At the r2SCAN+rVV10 level, the reaction C4H11O2Si* + H2 → C4H12O2Si + H* at a full inhibitor layer of butyltrihydroxysilane (bound by Si(nBu)(OH)3 + H* → SiC4H11O2* + H2O; 2.8 per nm²) on a-SiO$_{2}$ with a surface OH coverage of 4.1 per nm² (slab cell with a surface area of 1.45 nm²) (remark: one patch of a glass that a learned potential made; the slab has a lower form) shows a transition-state Bader charge of the reacting O atom of -1.54 e and a transition-state Bader charge of the reacting Si atom of 3.14 e.